First-principles data

Compound  Symmetry  Case  Method  Remark  Result
gaseous bis(trimethylsilyl)tellurium (Te(SiMe3)2)  -  Si atom (bonded to 3 C and Te; one of 2 alike), isolated molecule  r2SCAN on r2SCAN+rVV10 geometries  -  Q_Bader of Si (ground state) 2.49 e; Q_Bader of Si (final state, incl. core-hole charge) 1.34 e
gaseous bis(trimethylsilyl)selenium (Se(SiMe3)2)  -  Si atom (bonded to 3 C and Se; one of 2 alike), isolated molecule  r2SCAN on r2SCAN+rVV10 geometries  -  Q_Bader of Si (ground state) 2.67 e; Q_Bader of Si (final state, incl. core-hole charge) 1.54 e
Si(100)-(2×1) with the dangling bond of every dimer atom saturated by one F  -  surface Si atom (bonded to H and 3 Si; 1.5 Å below the adsorbate-free surface's top heavy atom) beside reacted SiHMe3 (split into C3H9FSi (with F from the slab, with no bond to the surface) and H (on Si)), coverage 0.85 per nm²  r2SCAN on r2SCAN+rVV10 geometries  other products may be lower  Q_Bader of Si (ground state) 0.74 e; Q_Bader of Si (final state, incl. core-hole charge) -0.68 e
amorphous InGaZnO4 with 6.9 OH per nm²  -  Si atom (in C6H18N3Si; bonded to 3 N, and to O of the surface) of reacted SiH(NMe2)3 (split into C6H18N3Si (on O) and H (on Ga)), coverage 0.86 per nm²  r2SCAN on r2SCAN+rVV10 geometries  one small patch, and a learned potential made the glass; the surface is metastable, as it has a lower form; other products may be lower  Q_Bader of Si (ground state) 3.10 e; Q_Bader of Si (final state, incl. core-hole charge) 3.12 e; change in adsorbate Bader electron population from the ground state to the core-hole state (overestimates electron transfer) 0.26
dried amorphous SiO2, with strained, exposed Si and 1.4 free OH per nm²  -  surface Si atom (bonded to 4 O, and to N of the adsorbate; 1.4 Å below the adsorbate-free surface's top heavy atom) beside intact adsorbed SiH3(NiPr2), coverage 0.69 per nm²  r2SCAN on r2SCAN+rVV10 geometries  one small patch, and a learned potential made the glass; the surface is metastable, as it has a lower form; at best metastable, as a reacted form is lower  Q_Bader of Si (ground state) 3.19 e; Q_Bader of Si (final state, incl. core-hole charge) 3.19 e
Cu(111) (clean surface)  -  Si atom (bonded to 3 C and Cl) of intact adsorbed SiMe3Cl, coverage 1.14 per nm²  r2SCAN on r2SCAN+rVV10 geometries  -  Q_Bader of Si (ground state) 2.80 e
OH-terminated amorphous Al₂O₃ (7.2 OH nm⁻²)  -  Si atom (bonded to 4 Br, and to O of the surface) of intact adsorbed SiBr4, coverage 0.90 per nm²  r2SCAN on r2SCAN+rVV10 geometries  one small patch, and a learned potential made the glass; the surface is metastable, as it has a lower form; at best metastable, as a reacted form is lower  Q_Bader of Si (ground state) 2.65 e; Q_Bader of Si (final state, incl. core-hole charge) 1.67 e; change in adsorbate Bader electron population from the ground state to the core-hole state (overestimates electron transfer) 0.23
β-Si3N4(0001) with 6.0 NH2 and 6.0 NH per nm²  -  Si atom (in ClH2Si; bonded to 2 H and Cl, and to N of the surface) of the adsorbed product of the step N-H* + SiH2Cl2 → N-SiH2Cl* + HCl, coverage 0.67 per nm²  r2SCAN on r2SCAN+rVV10 geometries  the product may have lower forms  Q_Bader of Si (ground state) 2.81 e; Q_Bader of Si (final state, incl. core-hole charge) 2.27 e; change in adsorbate Bader electron population from the ground state to the core-hole state (overestimates electron transfer) 0.38
4H-silicon carbide  -  substitutional Cl impurity at the C site, 4H polytype, charge +3, on the C site with 4 Si at 1.89 Å  r2SCAN  -  q_Bader(Si) averaged over 3 atoms 2.3 Å from the defect center 2.70 e; QTAIM charge of a single Si atom 2.4 Å away from the defect centre 2.71 e; q_Bader(C) averaged over 9 atoms 3.1 Å from the defect center -2.73 e; q_Bader(C) averaged over 3 atoms 3.2 Å from the defect center -2.72 e; QTAIM charge of a single Si atom 3.2 Å away from the defect centre 2.74 e
clean NiSi(010) (Pnma setting, b the shortest axis)  -  Si atom (in H7NSi3; bonded to 3 H and N) of reacted trisilylamine (split into H7NSi3 (on Ni and Si), H (on Si) and H (on Ni)), coverage 0.89 per nm²  r2SCAN on r2SCAN+rVV10 geometries  the thin slab distorts; the surface is metastable, as it has a lower form; other products may be lower  Q_Bader of Si (ground state) 2.70 e; Q_Bader of Si (final state, incl. core-hole charge) 1.85 e; change in adsorbate Bader electron population from the ground state to the core-hole state (overestimates electron transfer) 0.65
Mo(110) (clean surface)  -  Si atom (bonded to 2 H, and to 3 Mo of the surface) of intact adsorbed SiH4, coverage 0.89 per nm²  r2SCAN on r2SCAN+rVV10 geometries  partly dissociated, with a bond stretched by over 18%; at best metastable, as a reacted form is lower  Q_Bader of Si (ground state) 1.52 e; Q_Bader of Si (final state, incl. core-hole charge) 0.45 e; change in adsorbate Bader electron population from the ground state to the core-hole state (overestimates electron transfer) 1.47
hydroxylated (1̄11) surface of monoclinic HfO₂ with 2.3 terminal and 2.3 bridging OH groups per nm²  -  Si atom (bonded to 4 F, and to 2 O of the surface) of intact adsorbed SiF4, coverage 0.76 per nm²  r2SCAN on r2SCAN+rVV10 geometries  -  Q_Bader of Si (ground state) 3.29 e; Q_Bader of Si (final state, incl. core-hole charge) 3.51 e; change in adsorbate Bader electron population from the ground state to the core-hole state (overestimates electron transfer) 0.40
W(110) (clean surface)  -  Si atom (bonded to 3 H and N, and to 2 W of the surface) of intact adsorbed trisilylamine, coverage 0.88 per nm²  r2SCAN on r2SCAN+rVV10 geometries  partly dissociated, with a bond stretched by over 18%; at best metastable, as a reacted form is lower  Q_Bader of Si (ground state) 1.96 e; Q_Bader of Si (final state, incl. core-hole charge) 1.01 e; change in adsorbate Bader electron population from the ground state to the core-hole state (overestimates electron transfer) 1.04
GaSb  F-43m  Si on Ga's site at the intrinsic stacking fault on (111), charge +1  r2SCAN  -  Q_Bader(Si), site nearest the fault plane 0.17 e; nearest-neighbor distance of Si on the site nearest the fault plane 2.624 angstrom; QTAIM charge of Si at a site remote from the fault 0.17 e; dNN(Si) far from the fault 2.625 angstrom
Ir(111) (clean surface)  -  Si atom (in SiH; bonded to H, and to 3 Ir of the surface) of reacted SiH4 (split into SiH (on Ir) and 3 × H (on Ir)), coverage 0.98 per nm²  r2SCAN on r2SCAN+rVV10 geometries  other products may be lower  Q_Bader of Si (ground state) 2.03 e; Q_Bader of Si (final state, incl. core-hole charge) 0.66 e; change in adsorbate Bader electron population from the ground state to the core-hole state (overestimates electron transfer) 2.03
bare C54-TiSi2(001)  -  surface Si atom (bonded to 2 Si and 4 Ti, and to N of the adsorbate; level with the adsorbate-free surface's top heavy atom) beside intact adsorbed pyridine, coverage 0.64 per nm²  r2SCAN on r2SCAN+rVV10 geometries  the thin slab distorts; the surface is metastable, as it has a lower form  Q_Bader of Si (ground state) 0.06 e; Q_Bader of Si (final state, incl. core-hole charge) -0.53 e
clean CoSi₂(111) surface with Si–Co–Si trilayer termination  -  surface Si atom (bonded to H, 3 Co and 3 Si, and to Si of the adsorbate; 0.1 Å below the adsorbate-free surface's top heavy atom) beside reacted SiH3Cl (split into SiH3 (on Co and Si) and Cl (on Co and Si)), coverage 0.91 per nm²  r2SCAN on r2SCAN+rVV10 geometries  other products may be lower  Q_Bader of Si (ground state) 0.86 e; Q_Bader of Si (final state, incl. core-hole charge) -0.19 e
Ru(0001) (clean surface)  -  Si atom (bonded to 3 Ru of the surface) of reacted SiI4 (split into Si (on Ru) and 4 × I (on Ru)), coverage 0.99 per nm²  r2SCAN on r2SCAN+rVV10 geometries  other products may be lower  Q_Bader of Si (ground state) 0.53 e; Q_Bader of Si (final state, incl. core-hole charge) -0.16 e; change in adsorbate Bader electron population from the ground state to the core-hole state (overestimates electron transfer) 1.65
(2×1)-reconstructed Si₀.₅Ge₀.₅(100) with each dimer atom capped by a single Cl  -  surface Si atom (bonded to Cl, 2 Si and Ge; 2.1 Å below the surface's top heavy atom)  r2SCAN on r2SCAN+rVV10 geometries  one random arrangement of the alloy  Q_Bader of Si (ground state) 0.81 e; Q_Bader of Si (final state, incl. core-hole charge) -0.29 e
GaN(10-10), with one NH2 on each top Ga and one H on each top N  -  Si atom (in C3H9Si; bonded to 3 C, and to N of the surface) of the adsorbed product of the step N-H* + SiMe3(NMe2) → N-SiMe3* + HNMe2, coverage 1.01 per nm²  r2SCAN on r2SCAN+rVV10 geometries  the product may have lower forms  Q_Bader of Si (ground state) 2.86 e; Q_Bader of Si (final state, incl. core-hole charge) 2.13 e; change in adsorbate Bader electron population from the ground state to the core-hole state (overestimates electron transfer) 0.33
bare NiAl(110) surface  -  Si atom (in Cl3Si; bonded to 3 Cl, and to Ni of the surface) of reacted SiCl4 (split into Cl3Si (on Al and Ni) and Cl (on Al and Ni)), coverage 1.08 per nm²  r2SCAN on r2SCAN+rVV10 geometries  other products may be lower  Q_Bader of Si (ground state) 2.00 e; Q_Bader of Si (final state, incl. core-hole charge) 1.24 e; change in adsorbate Bader electron population from the ground state to the core-hole state (overestimates electron transfer) 1.05
sinoite (disilicon dinitride oxide)  -  interstitial H, charge -1  r2SCAN  -  QTAIM charge of a single Si atom 2.9 Å away from the defect centre 3.12 e; QTAIM charge of a single Si atom 3.0 Å away from the defect centre 3.13 e; QTAIM charge of a single N atom 3.1 Å away from the defect centre -2.31 e; QTAIM charge of a single N atom 3.3 Å away from the defect centre -2.31 e; q_Bader(N) averaged over 3 atoms 3.5 Å from the defect center -2.29 e; QTAIM charge of a single N atom 4.4 Å away from the defect centre -2.31 e
zircon-type ZrSiO₄  -  interstitial H neighboring interstitial H, charge 0  r2SCAN  -  q_Bader(Si) averaged over 2 atoms 2.9 Å from the defect center 3.18 e; q_Bader(O) averaged over 2 atoms 3.1 Å from the defect center -1.49 e